Simulation summary

GeSi10C [P3m1], -1% biaxial strain in the (0001) plane by DFT-r2SCAN (remark: without LO-TO splitting) => highest zone-center phonon 737 cm-1
Sr2CuAl [R3m, No. 160] by DFT-r2SCAN (remark: without LO-TO splitting) => highest zone-center phonon 249 cm-1
MgLaPd2Ge [I-4m2] by MACE-MPA-0 (machine-learned potential) (remark: without LO-TO splitting) => highest zone-center phonon 244 cm-1
NaLa2FeO6 [R-3, No. 148] by DFT-r2SCAN (remark: without LO-TO splitting) => highest zone-center phonon 690 cm-1
InGaAsP [P-4m2, No. 115], +1.5% uniaxial strain along [001] by DFT-r2SCAN (remark: without LO-TO splitting) => highest zone-center phonon 347 cm-1
La3GaO [Pm-3m, No. 221] by DFT-PBEsol (remark: without LO-TO splitting) => highest zone-center phonon 388 cm-1
ZrTiSe2Te2 [P3m1, No. 156] by r²SCAN+D3(BJ) (remark: without LO-TO splitting) => highest zone-center phonon 282 cm-1
Ga5PAs3Sb [R3m, No. 160], +2.25% uniaxial strain along [11-20], other dimensions held by DFT-r2SCAN (remark: without LO-TO splitting) => highest zone-center phonon 352 cm-1
LiO2Cl [Cmcm, No. 63], at 3 GPa by rVV10 (remark: without LO-TO splitting) => highest zone-center phonon 778 cm-1
Bi2Sb2SSeTe4 [Cm, No. 8], +2% uniaxial strain along [001], other dimensions held by r²SCAN+D3(BJ) (remark: without LO-TO splitting) => highest zone-center phonon 219 cm-1
YScAlN3 [P3m1, No. 156] by N12 (remark: without LO-TO splitting) => highest zone-center phonon 656 cm-1
InScCu2O2Te2 [P4mm] by DFT-PBEsol (remark: without LO-TO splitting) => highest zone-center phonon 498 cm-1